DFT results

crystal, space group, method, remark, excess enthalpy over a mechanical mixture of P63/mmc La2Sn and P63/mmc Ca2Sn [meV per atom]
Ca3LaSn2, "P-3m1, no. 164", PET-MAD-S 1.6 (machine-learned potential), doubtful: the cell and its end members may not have kept one structure, 30.06